Computed values

Q: What does r²SCAN+rVV10 give for the reaction RuCp2 → C10H9Ru* + H* (by C-H scission; RuCp2 = bis(cyclopentadienyl)ruthenium) at a full inhibitor layer of butanethiol (bound by BuSH → C4H9S* + ½ H2; 6.1 per nm²), less one molecule per cell, on bare Cu(111) slab (A = 1.48 nm² per cell)?
A: The Bader charge of the reacting Cu atom at the transition state is 0.17 e, the Bader charge of the reacting C atom at the transition state is -0.29 e and the Bader charge of the reacting H atom at the transition state is -0.05 e.

Q: What does r²SCAN+rVV10 give for the reaction SiMe3(NMe2) → SiMe3* + NMe2* (with further changes of bonds; SiMe3(NMe2) = (dimethylamino)trimethylsilane) on Cu2O(100) with 5.6 bridging OH per nm² (a model of copper's native oxide) (1.43 nm² cell)?
A: The Bader charge of the reacting Cu atom at the transition state is 0.60 e, the Bader charge of the reacting O atom at the transition state is -1.30 e, the Bader charge of the reacting Si atom at the transition state is 2.98 e and the Bader charge of the reacting N atom at the transition state is -1.28 e.